DFT results

CoNiSi$_{4}$ [Pmmn] was studied in WC, where its mean atomic volume equals 13 Å^3/atom.